Simulation summary

Formula  System  Theory  Remark  Result
alpha-cristobalite SiO2 (101) surface carrying 4.9 × 10¹⁴ single silanols/cm²  band of the O-H stretch of weakly hydrogen-bonded OH bonded to Si (the higher in wavenumber of 2 such; one mode per cell) at the reacting site after the step Mg-O-H* + HfCl4 → Mg-O-HfCl3* + HCl (earlier: MgCp2 binds at O-H and loses Cp as CpH, then H2O replaces the grafted group's Cp with OH, releasing CpH), 1.6 nm² cell  DFT (PBEsol)  not checked against measurements; the product may have lower forms; rough, from few k-points  sum of the two in-plane components of the infrared intensity per cell 340 km/mol
AlN(10-10), with one NH2 on each top Al and one H on each top N  band of the bend of NH bonded to three Al (the 3rd highest in wavenumber of 4 such; one mode per cell) at the reacting site after the step N-H* + HfCl4 → N-HfCl3* + HCl, 0.9 nm² cell  rev-vdW-DF2  not checked against measurements; the product may have lower forms  absolute IR intensity A per cell (E-field perpendicular to the surface) 8.7 km/mol
β-Si3N4(10-10) with 4.5 NH2/nm² and 4.5 NH/nm²  band of the rock of NH2 bonded to Si (4 modes per cell) at the reacting site before the step N-H* + Hf(NMe2)4 → N-Hf(NMe2)3* + HNMe2, 1.3 nm² cell  DFT (PBEsol)  not checked against measurements; rough, from few k-points  sum of the two in-plane components of the infrared intensity per cell 760 km/mol
CH3-terminated Si(111) (one CH3 per surface Si atom)  band of the Si-C stretch of CH3 bonded to Si (9 modes per cell), 1.2 nm² cell  DFT (PBEsol)  not checked against measurements; rough, from few k-points  sum of the two in-plane components of the infrared intensity per cell 0.5 km/mol